{"compound": "Au8InSb4", "space_group": "P-1", "method": "DFT (r2SCAN)", "N_5d(EF) of Au in states/(eV·Au atom)": 0.11, "N_5s(EF) of In in states/(eV·In atom)": 0.073, "N_5p(EF) of In in states/(eV·In atom)": 0.36, "N_5s(EF) of Sb in states/(eV·Sb atom)": 0.043, "N_5p(EF) of Sb in states/(eV·Sb atom)": 0.60}
{"compound": "orthorhombic AuRh₆Hf₅", "space_group": "Immm", "method": "DFT (r2SCAN)", "N_5d(EF) of Hf in states/(eV·Hf atom)": 0.49, "N_4d(EF) of Rh in states/(eV·Rh atom)": 0.36, "N_5d(EF) of Au in states/(eV·Au atom)": 0.087}
{"compound": "NbFe6Ge6", "space_group": "P6/mmm", "method": "DFT (r2SCAN)", "N_4d(EF) of Nb in states/(eV·Nb atom)": 1.09, "N_3d(EF) of Fe in states/(eV·Fe atom)": 0.65, "N_4s(EF) of Ge in states/(eV·Ge atom)": 0.028, "N_4p(EF) of Ge in states/(eV·Ge atom)": 0.16}
{"compound": "MoPd7", "space_group": "I4/mmm", "method": "DFT (r2SCAN)", "N_4d(EF) of Mo in states/(eV·Mo atom)": 1.86, "N_4d(EF) of Pd in states/(eV·Pd atom)": 0.53}